Computed values

compound; symmetry; case; functional; magnetic moment [μB per atom]
CrRhPtPd; P4mm; +3% biaxial strain in the (100) plane; DFT-PBEsol; 0.00